When K2PtH6 in Fm-3m is calculated with PBEsol, the lowest optical phonon at the zone centre (negative if imaginary) is 113.2 cm⁻¹, the mean electronic relative permittivity is 2.896, the long-wavelength refractive index (mean over directions) is 1.702 and the birefringence (extraordinary less ordinary index) is 0.000.
We ran GFN1-xTB (tight binding) on diamond cubic Sn (+1.6% [001] uniaxial strain) and found that its lowest optical phonon at the zone centre (negative if imaginary) is 212.3 cm⁻¹.